DFT results

When CoCr2Se4 (space group Fd-3m) is calculated with r2SCAN, the formation energy per atom is -0.71 eV per atom.